Calculated properties

Co2Pt2NiAl in C2/m, (0 1 0) facet, 7.4 Å thick by vdW-DF-cx → work function 4.84 eV
La6P5S in C2/m, (010) surface, 12.6 Å film by GGA-PBEsol → work function 3.07 eV
MoNi2Zn in P4/mmm, (1 1 0) facet, 5.6 Å thick by r2SCAN+rVV10 → work function 4.64 eV
Sr8Ag in I4/mmm, (0 0 1) facet, 4.4 Å thick by r2SCAN meta-GGA → work function 2.54 eV
CaNi4Ge6 in I-42m, (100) surface, 9.4 Å film by GGA-PBEsol → work function 4.45 eV
MoPt2Si2Ge, thin (010)-oriented layer, slab thickness of about 9 Å, surface indexed in the ordered cell by optB88-vdW → work function 4.47 eV
HfZr2N in Immm, (010) surface, 6.6 Å film by DFT-LDA → work function 3.05 eV
La3Cu4P4O2 in I4/mmm, (1 0 1) facet, 11.8 Å thick by GGA-PBEsol → work function 4.22 eV
Ca2Mg3Zn in P63/mmc, (10-10) surface, 15.9 Å film by GGA-PBEsol → work function 3.16 eV
LaIrZn in Pnma, (0 1 0) facet, 8.3 Å thick by optB88-vdW → work function 3.28 eV
TaWN in P4/nmm, (100) surface, 6.1 Å film by GGA-PBEsol → work function 3.97 eV
Zr3NbBi, thin (001)-oriented layer, thickness: approx. 11 Å, indexing: ordered cell, substitution: As for outermost Bi by rMS-RPBEl → work function 3.67 eV
PtAuAgZn in P4mm, (1 1 0) facet, 4.1 Å thick by r2SCAN meta-GGA → work function 4.81 eV
WRu5, (10-10) film, about 8 Å thick ({11-20} on the underlying hexagonal axes), with Cu for the outermost Ru by HSE06 hybrid DFT → work function 4.98 eV
PtAl3 in Pnma, (1 0 0) facet, 10.2 Å thick by GGA-PBEsol → work function 4.41 eV
HfPd3, (0001) film, about 12 Å thick, with Ni for the outermost Pd by r2SCAN meta-GGA → work function 4.73 eV
V3Mo8 in C2/m, (1 0 0) facet, 9.4 Å thick by r2SCAN+SOC → work function 4.32 eV
SrInAlGe2 in P3m1, (11-20) facet, 6.5 Å thick by GGA-PBEsol → work function 3.97 eV
CoCu4Al5 in C2/m, (010) surface, 4.0 Å film by r2SCAN meta-GGA → work function 4.61 eV
Ir2AuZn3 in P4/mmm, (1 0 1) facet, 11.6 Å thick by r2SCAN+SOC → work function 4.39 eV
Au4Cu5Zn in C2/m, (1 0 0) facet, 13.4 Å thick by HSEsol → work function 4.72 eV
Hf2PdCu in P4/mmm, (1 1 0) facet, 9.2 Å thick by rev-vdW-DF2 → work function 4.16 eV
BaCuGa2 in Cmcm, (001) surface, 7.1 Å film by GGA-PBEsol → work function 3.44 eV
BaPd2InGe in P4/nmm, (1 0 0) facet, 9.0 Å thick by HSE06 hybrid DFT → work function 3.27 eV
CaMgAuAl in C2/m, (1 0 0) facet, 10.3 Å thick by HSE06 hybrid DFT → work function 2.42 eV
ZrPt5Zn4 in P4/mmm, (110) surface, 8.2 Å film by DFT-LDA → work function 4.49 eV
CoPt2Cu in R-3m, (11-20) facet, 13.4 Å thick by GGA-PBEsol → work function 4.87 eV
Au3ZnSn3 in R-3, (0001) facet, 11.5 Å thick by HSE06 hybrid DFT → work function 4.60 eV
Sr2CuO2ClI in I4mm, (100) surface, 4.0 Å film by HSE06 hybrid DFT → work function 5.33 eV
Te in P3121, (0001) surface, 7.9 Å film by rSCAN (remark: doubtful) → work function 4.82 eV; vs expt.: Te (P3121): work function 4.7 eV (polycrystal, preferred literature value)
SrYGa4 in I-4m2, (1 0 0) facet, 4.2 Å thick by r2SCAN meta-GGA → work function 3.33 eV
TiBi in P4/nmm, 2D sheet, 1 ML by r2SCAN+D3(BJ) (remark: doubtful) → work function 4.34 eV